Computed values

At the Boltzmann equation in PET-MAD (on a structure that the potential relaxed and DFT didn't) level, LiScO2 in I41/amd, tetragonal (temperature: 300) shows a Λ at κ_cum/κ_L = 0.5 (MLP-based phonon BTE, 300 K) of 21.6 nm.